Simulation summary

LMBJ run on TaGaSeCl4 [C2] finished: computed band gap = 2.12 eV
B3PW91 run on Ca2LaRuO6 [P-1] (remark: not the ground state) finished: computed band gap = 2.41 eV
HISS run on Ba2TeSe2S [P1] (remark: doubtful: the k-mesh, or the interpolation on it, may be too coarse) finished: computed band gap = 0.60 eV
HSE06 run on molybdenum nitride MoN2 [P-6m2], P = 4 GPa finished: computed band gap = 1.31 eV
HSEsol run on Cd2SSe [R3m] finished: computed band gap = 1.49 eV
BEEF-vdW run on Mg2ScZn6 intermetallic [P6/mmm], at the lattice parameters of Mg2TiZn6 finished: computed band gap = 0.00 eV
HSE06 run on VMnAl2 intermetallic [F-43m], under uniaxial strain of -3% in the [110] direction (remark: doubtful: the k-points may have missed a band edge, or a crossing of bands) finished: computed band gap = 0.15 eV
HSE06 run on gallium aluminum phosphide GaAl2P3 [P6_3mc] finished: computed band gap = 2.28 eV
evGW0@r2SCAN run on β-Ga2O3 finished: computed band gap = 4.72 eV [expt.: band gap = 4.8 eV (β, 298 K)]
r2SCAN0 run on Sr2CdS3 [Immm] finished: computed band gap = 4.07 eV
r2SCAN+SOC run on YRuZn [P-6m2] finished: computed band gap = 0.00 eV
r2SCANh run on lithium magnesium antimonide LiMgSb [P6_3mc] finished: computed band gap = 1.91 eV
HSE06 run on thortveitite-type In2Si2O7, under uniaxial strain of -1.6% in the [010] direction finished: computed band gap = 4.75 eV
LAK run on cesium aluminum selenide CsAlSe3 [Cc], +1.6% biaxial strain parallel to (001), zero out-of-plane strain finished: computed band gap = 2.36 eV
HISS run on Sn2GePb5 [Pm] finished: computed band gap = 0.00 eV
r2SCAN+rVV10 run on MnCo2Al [Fm-3m] finished: computed band gap = 0.00 eV
DSH run on Ba3B2Sn3O12 [P-62m], at the lattice parameters of Ba3B2Ti3O12 finished: computed band gap = 6.89 eV
HSE06 run on potassium magnesium titanium telluride K2MgTiTe4 [I-42m] finished: computed band gap = 2.02 eV
GW (G₀W₀@PBEsol) run on BiSbTe5 [Cm] finished: computed band gap = 0.65 eV
PBEsol+SOC run on Ti2Si [Immm], on the lattice of Ti2Ga finished: computed band gap = 0.00 eV
PBEsol run on vanadium tin oxide VSnO2 [R-3m] finished: computed band gap = 0.00 eV
HSE06 run on NiPdIn4 intermetallic [P4/mmm] finished: computed band gap = 0.00 eV
LDA run on magnesium beryllium selenide MgBeSe2 [P-4m2] finished: computed band gap = 2.61 eV
HSE06 run on CrB-type WB, +2.4% strain along the [010] axis, no transverse cell relaxation finished: computed band gap = 0.00 eV [expt.: unstrained WB (β, orthorhombic Bf CrB-type, Cmcm): band gap = 0 eV (metallic, no gap)]